Relaxed structures from a DFT study of Li on Ga's site at the threading mixed (a+c) dislocation in GaN (P63mc)

They can include metastable forms and reference structures, such as a clean host or a free molecule. Learned potentials proposed many of the starting structures, and made any amorphous part.

The defect in the dipole's cell (Ga335LiN336, charge -1, net moment 1 μB), relaxed in r2SCAN:
672
Lattice="19.2073 -19.3712 2.4399 18.9034 19.3712 -3.2153 0 0 10.3674" pbc="T T T"
N 16.967 11.977 -1.867
N 21.713 9.214 -1.774
N 20.177 11.985 -1.754
N 23.343 11.994 -1.789
N 15.591 14.813 -1.784
Ga 13.676 10.192 -1.59
N 18.767 14.777 -1.64
N 21.941 14.764 -1.627
Ga 28.044 7.444 -1.497
Ga 26.452 10.16 -1.365
N 20.648 17.541 -1.414
N 17.477 17.579 -1.401
Ga 16.895 10.121 -1.285
Ga 15.356 12.988 -1.327
Ga 24.915 7.422 -1.196
Ga 23.301 10.158 -1.176
Ga 24.941 12.915 -1.18
Ga 26.624 4.711 -1.117
Ga 18.548 7.353 -1.146
Ga 21.758 7.389 -1.085
Ga 20.115 10.136 -1.15
Ga 18.573 12.908 -1.131
Ga 21.777 12.909 -1.085
Ga 17.141 15.687 -0.998
Ga 20.337 4.615 -0.915
Ga 23.513 4.646 -0.936
Ga 20.373 15.674 -0.927
Ga 28.599 2.074 -0.78
Ga 25.462 1.908 -0.693
Ga 19.091 18.449 -0.69
Ga 35.344 0.968 -0.575
Ga 32.211 1.245 -0.569
Ga 19.141 1.826 -0.627
Ga 22.302 1.866 -0.634
Ga 30.323 -0.543 -0.463
Ga 24.215 -0.89 -0.331
Ga 27.357 -0.82 -0.347
N 7.082 4.639 -0.286
N 32.569 4.777 -0.35
Ga 12.852 0.541 -0.13
Ga 34.172 3.777 -0.087
N 10.356 4.576 -0.123
N 8.86 7.391 -0.083
Ga 9.887 0.842 0.029
Ga 6.739 0.912 0.041
Ga 3.575 0.92 0.061
N 10.518 10.199 0.055
Ga 29.42 -3.591 0.168
N 12.12 7.327 0.197
Ga 16.789 -3.799 0.317
Ga 5.448 3.695 0.264
Ga 8.658 3.666 0.325
N 29.566 4.785 0.286
N 13.718 4.412 0.393
Ga 7.211 6.469 0.443
N 27.985 7.464 0.443
N 13.721 10.195 0.386
Ga 11.929 3.581 0.549
Ga 31.234 -6.286 0.619
Ga 10.431 6.419 0.622
N 15.329 7.292 0.576
N 26.409 10.18 0.579
N 12.204 -4.774 0.73
Ga 31.198 4.047 0.743
N 16.919 10.13 0.683
N 15.379 12.993 0.653
Ga 15.397 -6.589 0.838
N 26.599 4.686 0.824
N 18.566 7.334 0.817
N 24.895 7.416 0.75
Ga 12.084 9.218 0.83
N 20.117 10.137 0.808
N 23.281 10.166 0.774
N 18.578 12.923 0.833
N 24.899 12.945 0.769
N 10.644 -7.439 0.89
N 17.129 4.509 0.921
Ga 29.611 6.593 0.898
N 21.762 7.376 0.87
N 21.755 12.93 0.869
N 20.364 4.583 1.045
N 23.526 4.621 1.016
Ga 13.674 6.298 1.001
Ga 13.688 12.09 1.016
N 17.148 15.744 0.981
N 20.339 15.71 1.03
Ga 13.844 -9.272 1.082
Ga 28.02 9.268 1.068
N 7.554 -7.389 1.241
Ga 13.846 -4.063 1.19
Li 33.127 -3.597 1.183
N 33.528 -1.641 1.154
N 28.65 2 1.171
Ga 15.272 9.192 1.168
Ga 12.276 -6.586 1.34
N 9.23 -4.668 1.271
N 16.012 1.638 1.348
N 19.168 1.782 1.332
N 22.332 1.834 1.323
N 25.496 1.872 1.266
Ga 26.505 6.529 1.322
Ga 24.88 9.248 1.346
Ga 16.928 11.997 1.343
N 19.057 18.5 1.267
N 35.374 1.047 1.379
N 32.226 1.363 1.359
Ga 28.201 3.828 1.419
Ga 16.949 6.408 1.395
Ga 18.507 9.207 1.398
Ga 23.341 11.993 1.444
Ga 15.453 14.836 1.398
Ga 10.693 -9.243 1.508
N 6.169 -4.609 1.5
N 30.313 -0.54 1.462
Ga 20.188 6.454 1.546
Ga 23.372 6.479 1.522
Ga 21.715 9.228 1.455
Ga 20.155 11.982 1.469
N 11.205 -1.987 1.563
N 24.24 -0.925 1.624
N 27.376 -0.859 1.604
Ga 15.608 3.513 1.581
Ga 21.91 14.749 1.6
Ga 18.709 14.754 1.566
N 8.065 -1.851 1.686
N 14.763 -1.367 1.702
N 17.901 -1.057 1.72
N 21.078 -0.965 1.657
Ga 18.811 3.656 1.74
Ga 25.14 3.73 1.686
Ga 9.166 -6.506 1.785
N 4.907 -1.831 1.766
Ga 35.147 -0.855 1.798
N 12.835 0.57 1.8
Ga 21.999 3.699 1.768
N 34.145 3.87 1.847
Ga 17.439 17.544 1.814
Ga 20.612 17.516 1.811
Ga 10.833 -3.824 1.852
N 23.02 -3.711 1.932
Ga 32.14 -0.611 1.933
N 19.867 -3.75 2.016
N 26.221 -3.673 1.958
N 3.603 0.945 2.016
N 6.764 0.94 1.996
N 9.902 0.882 1.98
Ga 23.971 0.949 2.042
Ga 27.158 1.026 1.988
Ga 30.358 1.438 2.049
N 23.073 -14.725 2.127
N 24.807 -6.461 2.148
Ga 7.772 -3.709 2.138
N 29.49 -3.567 2.142
Ga 17.671 0.831 2.1
Ga 20.806 0.911 2.074
N 19.904 -14.72 2.207
N 24.827 -11.971 2.243
N 21.617 -6.488 2.181
Ga 14.656 0.578 2.246
Ga 33.851 2.012 2.164
N 5.473 3.719 2.222
N 21.63 -11.981 2.273
N 23.265 -9.227 2.251
N 26.482 -9.203 2.293
N 28.045 -6.404 2.27
N 16.768 -3.883 2.254
Ga 4.64 -3.691 2.26
Ga 29.055 -1.673 2.345
N 8.689 3.699 2.288
N 16.786 -14.657 2.41
N 18.475 -11.969 2.445
N 20.091 -9.248 2.361
N 18.47 -6.539 2.373
Ga 19.554 -1.883 2.435
Ga 22.715 -1.84 2.375
Ga 25.881 -1.793 2.364
Ga 12.88 -1.397 2.404
Ga 9.71 -1.003 2.385
N 7.231 6.485 2.402
Ga 16.391 -2.036 2.531
Ga 3.356 -0.923 2.499
Ga 6.527 -0.93 2.454
N 11.962 3.598 2.507
Ga 19.616 -18.451 2.552
N 16.936 -9.258 2.627
N 31.327 -6.29 2.599
Ga 24.657 -4.586 2.647
N 31.07 3.777 2.564
N 10.466 6.432 2.588
Ga 21.48 -15.684 2.736
Ga 21.486 -4.623 2.681
Ga 11.566 1.703 2.709
Ga 2.051 1.847 2.748
Ga 8.39 1.819 2.723
Ga 5.218 1.85 2.715
N 15.335 -11.938 2.77
Ga 23.234 -7.372 2.83
N 15.339 -6.562 2.777
Ga 27.901 -4.507 2.754
N 29.544 6.542 2.836
N 12.12 9.201 2.803
Ga 18.341 -15.678 2.863
Ga 23.225 -12.908 2.852
Ga 21.696 -10.154 2.936
Ga 24.874 -10.127 2.896
Ga 20.087 -7.411 2.948
Ga 26.439 -7.33 2.866
Ga 18.386 -4.684 2.856
Ga 7.102 4.614 2.936
Ga 32.677 4.689 2.898
Ga 20.064 -12.92 2.952
Ga 28.085 -10.113 3.007
N 13.787 -9.242 3.022
N 13.728 -3.782 3.008
N 13.738 6.302 2.979
N 27.97 9.242 3.01
N 13.725 12.083 2.994
Ga 18.552 -10.164 3.126
Ga 29.68 -7.27 3.074
Ga 10.362 4.537 3.089
Ga 8.85 7.38 3.134
N 15.308 9.181 3.141
Ga 16.94 -12.888 3.197
N 12.205 -11.899 3.216
Ga 16.968 -7.442 3.239
Ga 31.227 -4.388 3.162
N 12.215 -6.53 3.28
Ga 15.318 -4.723 3.332
N 26.448 6.487 3.266
N 24.853 9.231 3.293
Ga 10.485 10.195 3.266
N 16.964 12.002 3.311
N 10.638 -9.21 3.449
N 33.081 -3.462 3.393
N 28.098 3.743 3.357
N 16.978 6.384 3.361
Ga 12.082 7.31 3.406
N 18.527 9.198 3.36
N 21.713 9.215 3.409
N 20.177 11.986 3.428
N 23.343 11.994 3.395
N 15.549 14.857 3.394
Ga 15.413 -10.147 3.459
N 15.541 3.523 3.518
Ga 29.7 4.745 3.53
N 20.18 6.428 3.503
N 23.338 6.447 3.473
N 18.767 14.769 3.531
Ga 13.831 -12.811 3.615
N 25.07 3.679 3.633
Ga 13.759 4.427 3.63
Ga 13.676 10.189 3.596
N 21.941 14.762 3.554
Ga 13.84 -7.448 3.678
N 9.107 -6.465 3.728
N 18.767 3.623 3.699
N 21.947 3.656 3.722
Ga 28.043 7.447 3.686
N 10.739 -3.741 3.788
N 35.121 -0.796 3.759
Ga 15.295 7.304 3.786
Ga 26.452 10.161 3.818
N 20.648 17.54 3.768
N 17.477 17.588 3.78
Ga 12.266 -10.112 3.881
N 32.09 -0.544 3.875
N 27.085 0.973 3.948
Ga 16.894 10.129 3.898
Ga 15.346 12.958 3.859
Ga 12.352 -4.73 3.975
N 17.621 0.79 4.05
N 20.751 0.862 4.028
N 23.904 0.897 3.998
N 30.288 1.357 3.99
Ga 18.547 7.356 4.037
Ga 24.914 7.423 3.988
Ga 20.116 10.136 4.035
Ga 23.301 10.158 4.008
Ga 24.942 12.914 4.003
Ga 10.709 -7.42 4.135
N 7.707 -3.66 4.083
N 33.848 2.099 4.116
Ga 17.083 4.562 4.134
Ga 26.621 4.714 4.066
Ga 21.758 7.389 4.099
Ga 18.58 12.903 4.061
Ga 21.779 12.908 4.099
N 4.59 -3.651 4.212
N 14.619 0.55 4.179
Ga 23.512 4.647 4.248
Ga 17.227 15.71 4.219
N 22.659 -1.89 4.329
N 25.825 -1.846 4.318
N 28.975 -1.751 4.301
Ga 33.468 -1.701 4.297
N 12.826 -1.325 4.339
N 9.652 -0.952 4.345
Ga 20.336 4.616 4.269
Ga 20.384 15.674 4.259
N 19.501 -1.937 4.39
N 6.472 -0.884 4.41
Ga 28.591 2.086 4.402
N 19.642 -18.416 4.507
Ga 7.578 -7.389 4.481
Ga 9.258 -4.693 4.514
N 16.388 -2.114 4.482
N 3.309 -0.88 4.453
Ga 22.302 1.866 4.549
Ga 25.461 1.909 4.491
Ga 19.104 18.457 4.498
N 21.43 -4.665 4.632
N 24.617 -4.622 4.605
Ga 35.346 0.98 4.596
Ga 32.207 1.268 4.61
Ga 15.988 1.717 4.569
Ga 19.141 1.826 4.557
N 21.499 -15.659 4.689
Ga 6.158 -4.624 4.736
N 27.865 -4.551 4.717
Ga 30.325 -0.518 4.723
N 11.504 1.784 4.667
N 2.006 1.891 4.702
N 5.176 1.891 4.67
N 8.351 1.866 4.679
N 18.351 -15.636 4.812
N 23.232 -12.892 4.806
N 23.209 -7.39 4.785
N 26.433 -7.349 4.83
N 18.307 -4.741 4.801
Ga 11.153 -2.073 4.797
Ga 27.358 -0.813 4.839
N 32.574 4.787 4.836
N 20.057 -12.9 4.901
N 21.68 -10.152 4.887
N 24.875 -10.126 4.854
N 20.04 -7.431 4.896
Ga 8.032 -1.884 4.912
Ga 14.735 -1.283 4.939
Ga 17.882 -0.994 4.942
Ga 21.056 -0.925 4.883
Ga 24.217 -0.89 4.853
N 7.082 4.639 4.898
N 28.102 -10.12 4.972
N 29.696 -7.306 5.046
Ga 4.875 -1.854 4.994
N 16.912 -12.861 5.138
N 18.516 -10.162 5.07
N 31.163 -4.431 5.091
Ga 12.852 0.541 5.053
Ga 34.174 3.785 5.097
N 10.355 4.576 5.06
N 8.859 7.39 5.1
N 16.899 -7.471 5.182
Ga 19.856 -3.71 5.248
Ga 22.998 -3.678 5.159
Ga 26.189 -3.636 5.18
Ga 9.886 0.842 5.212
Ga 3.575 0.919 5.244
Ga 6.738 0.912 5.225
N 10.517 10.194 5.236
Ga 18.103 -17.501 5.274
N 15.2 -4.813 5.269
Ga 29.444 -3.548 5.345
Ga 19.958 -14.754 5.442
Ga 23.109 -14.752 5.357
N 15.359 -10.159 5.401
Ga 21.62 -6.462 5.413
Ga 24.795 -6.434 5.374
Ga 5.448 3.695 5.448
N 12.12 7.324 5.38
Ga 21.662 -11.991 5.506
Ga 24.839 -11.978 5.469
Ga 23.274 -9.216 5.48
Ga 26.472 -9.193 5.515
Ga 28.017 -6.381 5.491
Ga 16.79 -3.799 5.501
Ga 8.658 3.666 5.509
N 29.556 4.796 5.468
Ga 16.861 -14.708 5.65
N 13.767 -12.838 5.555
Ga 20.119 -9.239 5.597
N 13.766 -7.481 5.618
Ga 18.494 -6.51 5.613
N 13.717 4.411 5.576
Ga 7.211 6.468 5.626
N 27.982 7.468 5.626
N 13.723 10.185 5.57
Ga 18.528 -11.987 5.683
Ga 11.929 3.58 5.732
N 12.204 -10.137 5.821
Ga 31.264 -6.271 5.801
Ga 10.43 6.417 5.805
N 15.329 7.288 5.76
N 26.408 10.182 5.763
N 15.387 12.975 5.82
Ga 16.985 -9.267 5.869
N 12.205 -4.774 5.913
Ga 31.193 4.077 5.917
N 24.894 7.416 5.934
N 16.921 10.125 5.863
Ga 15.404 -11.972 6.011
Ga 15.398 -6.588 6.022
N 26.598 4.687 6.008
N 18.567 7.332 6
Ga 12.084 9.214 6.015
N 20.118 10.136 5.992
N 23.281 10.166 5.958
N 18.58 12.923 6.021
N 24.9 12.945 5.952
N 10.644 -7.439 6.074
N 17.129 4.507 6.105
Ga 29.608 6.6 6.083
N 21.762 7.375 6.053
N 21.757 12.929 6.053
N 20.364 4.582 6.229
N 23.525 4.621 6.199
Ga 13.674 6.296 6.184
Ga 13.695 12.075 6.21
N 17.167 15.742 6.163
N 20.345 15.709 6.213
Ga 13.844 -9.272 6.265
N 33.53 -1.597 6.258
Ga 28.019 9.271 6.253
N 7.554 -7.389 6.424
Ga 13.846 -4.063 6.373
N 25.497 1.872 6.45
N 28.65 2.003 6.355
Ga 15.274 9.186 6.353
N 19.059 18.501 6.45
Ga 12.273 -11.935 6.459
Ga 12.277 -6.586 6.524
N 9.23 -4.668 6.454
N 16.012 1.637 6.532
N 19.168 1.781 6.516
N 22.332 1.834 6.507
Ga 26.504 6.529 6.506
Ga 24.879 9.248 6.53
Ga 16.931 11.987 6.536
Ga 33.413 -3.435 6.636
N 30.316 -0.542 6.649
N 35.375 1.05 6.559
N 32.244 1.336 6.553
Ga 28.199 3.831 6.606
Ga 16.95 6.407 6.579
Ga 18.508 9.204 6.583
Ga 21.716 9.227 6.64
Ga 23.342 11.992 6.629
Ga 10.693 -9.242 6.691
N 6.169 -4.609 6.683
N 11.205 -1.987 6.747
Ga 20.189 6.453 6.73
Ga 23.372 6.479 6.706
Ga 20.158 11.981 6.656
Ga 15.494 14.787 6.682
N 21.078 -0.965 6.84
N 24.24 -0.925 6.808
N 27.376 -0.857 6.788
Ga 15.608 3.512 6.766
Ga 21.914 14.748 6.787
Ga 18.719 14.752 6.773
N 8.065 -1.851 6.869
N 4.907 -1.831 6.949
N 14.763 -1.367 6.886
N 17.901 -1.057 6.904
Ga 18.811 3.655 6.924
Ga 25.14 3.73 6.87
Ga 9.166 -6.506 6.968
Ga 10.834 -3.824 7.036
Ga 35.184 -0.821 7.004
N 12.835 0.569 6.983
Ga 21.998 3.699 6.952
N 34.146 3.869 7.032
Ga 17.445 17.539 7.013
Ga 20.614 17.515 6.998
N 23.021 -3.711 7.115
N 26.222 -3.673 7.14
Ga 32.13 -0.585 7.147
N 18.056 -17.449 7.229
N 19.867 -3.749 7.199
N 3.603 0.944 7.2
N 6.764 0.939 7.179
N 9.902 0.881 7.164
Ga 23.971 0.949 7.226
Ga 27.16 1.027 7.174
Ga 30.362 1.458 7.232
N 23.073 -14.725 7.311
N 24.808 -6.461 7.332
Ga 7.772 -3.709 7.321
N 29.495 -3.572 7.3
Ga 17.671 0.831 7.284
Ga 20.807 0.911 7.258
N 19.906 -14.718 7.391
N 24.827 -11.971 7.426
N 23.266 -9.227 7.434
N 21.618 -6.488 7.364
N 16.768 -3.883 7.438
Ga 4.641 -3.691 7.444
Ga 14.656 0.578 7.429
Ga 33.856 2.016 7.354
N 5.472 3.718 7.405
N 21.631 -11.98 7.456
N 20.092 -9.247 7.544
N 26.482 -9.203 7.477
N 28.048 -6.407 7.456
Ga 25.881 -1.793 7.547
Ga 29.055 -1.682 7.527
N 8.688 3.698 7.471
N 16.788 -14.653 7.594
N 18.476 -11.967 7.628
N 18.471 -6.538 7.556
Ga 19.554 -1.883 7.618
Ga 22.715 -1.84 7.558
Ga 12.88 -1.397 7.587
Ga 9.71 -1.003 7.569
Ga 6.528 -0.93 7.638
N 7.229 6.482 7.586
Ga 19.615 -18.449 7.732
Ga 16.391 -2.035 7.715
Ga 3.358 -0.922 7.683
N 11.962 3.596 7.69
N 31.069 3.762 7.732
N 16.937 -9.256 7.811
N 31.338 -6.312 7.774
Ga 24.658 -4.586 7.83
N 10.465 6.429 7.772
Ga 21.48 -15.684 7.919
Ga 21.486 -4.623 7.864
Ga 27.912 -4.505 7.933
Ga 11.566 1.703 7.893
Ga 2.054 1.848 7.932
Ga 5.218 1.85 7.899
Ga 8.39 1.818 7.906
Ga 18.343 -15.674 8.045
Ga 23.225 -12.908 8.036
N 15.337 -11.935 7.953
Ga 23.235 -7.372 8.014
N 15.339 -6.561 7.96
Ga 18.386 -4.684 8.04
N 29.546 6.536 8.021
N 12.118 9.196 7.988
Ga 20.065 -12.919 8.136
Ga 21.697 -10.154 8.12
Ga 24.874 -10.127 8.08
Ga 20.087 -7.411 8.132
Ga 26.44 -7.33 8.051
Ga 7.101 4.612 8.12
Ga 32.675 4.682 8.082
Ga 28.084 -10.115 8.19
N 13.787 -9.241 8.205
N 13.728 -3.781 8.191
N 13.737 6.299 8.163
N 27.971 9.24 8.194
N 13.714 12.079 8.181
Ga 18.553 -10.163 8.309
Ga 29.682 -7.276 8.259
Ga 10.362 4.535 8.273
Ga 8.847 7.375 8.318
N 15.306 9.176 8.326
Ga 16.941 -12.885 8.38
N 12.205 -11.896 8.4
Ga 16.968 -7.441 8.423
Ga 31.295 -4.446 8.44
N 26.449 6.485 8.45
Ga 10.478 10.183 8.448
N 12.215 -6.529 8.463
Ga 15.318 -4.723 8.515
N 33.137 -3.546 8.495
N 28.101 3.738 8.544
N 16.978 6.382 8.545
N 18.53 9.19 8.544
N 24.853 9.231 8.477
Ga 15.414 -10.144 8.643
N 10.637 -9.209 8.633
Ga 12.082 7.307 8.59
N 15.541 3.521 8.702
Ga 29.704 4.738 8.716
N 20.182 6.425 8.687
N 23.339 6.447 8.656
Ga 13.833 -12.803 8.8
N 25.072 3.678 8.816
Ga 13.76 4.426 8.814
Ga 13.84 -7.447 8.861
N 9.107 -6.465 8.912
N 18.768 3.623 8.883
N 21.948 3.655 8.906
N 10.739 -3.74 8.971
N 35.109 -0.819 8.95
Ga 15.294 7.303 8.97
Ga 12.266 -10.11 9.065
N 32.106 -0.598 9.079
N 27.086 0.97 9.133
Ga 12.352 -4.729 9.159
N 17.621 0.79 9.234
N 20.751 0.862 9.211
N 23.905 0.897 9.181
N 30.296 1.335 9.168
Ga 10.709 -7.419 9.318
N 7.708 -3.66 9.267
N 33.847 2.086 9.3
Ga 17.083 4.561 9.318
N 4.592 -3.651 9.395
N 14.619 0.549 9.363
N 22.657 -1.89 9.512
N 25.82 -1.847 9.502
N 28.966 -1.768 9.482
N 12.826 -1.325 9.523
N 9.652 -0.952 9.528
N 19.5 -1.938 9.573
Ga 33.476 -1.762 9.585
N 3.31 -0.879 9.637
N 6.472 -0.883 9.594
N 19.643 -18.413 9.688
Ga 7.578 -7.388 9.665
Ga 9.259 -4.693 9.698
N 16.388 -2.114 9.666
N 21.426 -4.665 9.816
N 24.606 -4.624 9.788
Ga 15.988 1.716 9.753
N 21.499 -15.659 9.873
Ga 6.159 -4.624 9.92
N 27.833 -4.559 9.897
N 11.504 1.785 9.851
N 2.006 1.891 9.886
N 5.176 1.891 9.854
N 8.351 1.866 9.863
N 18.349 -15.635 9.995
N 23.231 -12.893 9.99
N 24.872 -10.129 10.037
N 23.206 -7.391 9.968
N 26.425 -7.355 10.013
N 18.306 -4.742 9.985
Ga 11.153 -2.072 9.98
N 20.056 -12.901 10.085
N 21.678 -10.153 10.07
N 20.038 -7.432 10.079
Ga 8.032 -1.884 10.096
Ga 14.735 -1.283 10.123
Ga 17.881 -0.994 10.125
Ga 21.055 -0.925 10.067
N 28.095 -10.13 10.155
N 29.677 -7.335 10.226
Ga 4.876 -1.854 10.178
N 16.911 -12.861 10.322
N 18.515 -10.163 10.254
N 31.062 -4.495 10.297
Ga 22.992 -3.678 10.343
N 16.898 -7.472 10.366
Ga 19.853 -3.71 10.432
Ga 26.176 -3.639 10.361
Ga 18.108 -17.497 10.461
Ga 23.109 -14.752 10.54
N 15.199 -4.814 10.453
Ga 19.958 -14.754 10.626
N 15.357 -10.161 10.585
Ga 21.618 -6.463 10.596
Ga 24.791 -6.435 10.557
N 13.765 -12.844 10.74
Ga 21.662 -11.992 10.69
Ga 24.838 -11.98 10.652
Ga 23.273 -9.217 10.664
Ga 26.469 -9.197 10.698
Ga 28.011 -6.388 10.668
Ga 16.861 -14.707 10.835
Ga 20.118 -9.24 10.781
N 13.765 -7.482 10.802
Ga 18.493 -6.511 10.797
Ga 18.527 -11.988 10.867
N 12.203 -10.139 11.005
Ga 16.984 -9.268 11.053
Ga 15.402 -11.974 11.196
Ga 12.273 -11.937 11.643
N 18.053 -17.455 12.413
